First-principles data

| crystal | case | theory | remark | adsorption energy (negative if bound) [eV] |
|---|---|---|---|---|
| PH3 adsorbed on bare α-Al2O3(1-102) | coverage 0.82 per nm², intact | HSE06-D3//r²SCAN+rVV10 | not checked against measurements | -1.00 |